First-principles data

- SnGeTe2 (Pmc21): LDA (remark: doubtful: it includes the strain energy of another functional's geometry) formation energy per atom -0.1 eV/atom